Calculated properties

We ran r2SCAN on Sc3Co5B2 (P4/mbm) and found that its states at the Fermi level per eV per atom of its element (Sc 3d) is 0.26, its states at the Fermi level per eV per atom of its element (Co 3d) is 0.29 and its states at the Fermi level per eV per atom of its element (B 2p) is 0.14.

When L12 Pd3Sn (Pm-3m) is calculated with r2SCAN, the states at the Fermi level per eV per atom of its element (Pd 4d) is 0.21, the states at the Fermi level per eV per atom of its element (Sn 5s) is 0.055 and the states at the Fermi level per eV per atom of its element (Sn 5p) is 0.074.